Simulation summary

O6SnSr2W [P21/c, No. 14] by r²SCAN => volume per atom 15.4 Å3/atom
Ca4O2Si [I4/mmm, No. 139] by r²SCAN => volume per atom 19.8 Å3/atom
BaLaMgF7 [P21/c], no spin by r2SCAN+U => volume per atom 14.3 Å3/atom
Be4HgSe5 [Cc, No. 9] by r2SCAN+rVV10 => volume per atom 19.0 Å3/atom